First-principles data

Within PBE, Ir/Pd/Au(111) at +2% strain, 400 °C, 100 Pa is found to have an O + H reaction barrier of 1.31 eV and a forward activation energy of the OH + H step of 0.83 eV.